compound  symmetry  case  functional  theoretical band-gap energy [eV]  experiment
NbTaZr2Ge2  Immm  +2.4% biaxial strain in the (001) plane, other dimensions held  BEEF-vdW  0.0  -
Hg2MgSTe2  P3m1  -  HSE12s  0.7  -
C6H4BrNO3  P21/c  at 2 GPa  optB88-vdW  1.5  -
AlGa2In2Sb5  I-4m2  -  MN12-SX  0.4  -
PAt3  R-3  +1.5% biaxial strain in the (0001) plane  HSE06+D3(BJ)  2.2  -
AlB2-type HfB2  P6/mmm  +3% uniaxial strain along [1-100], other dimensions held  r²SCAN  0.0  unstrained HfB2 (P6/mmm): band gap 0 eV (a metal, no gap)
Co3Rh  P-6m2  +1% uniaxial strain along [0001]  r2SCAN+rVV10  0.0  -
TiHf3C2S2  P-3m1  P-3m1 order with 20% unlike pairs  AM05  0.0  -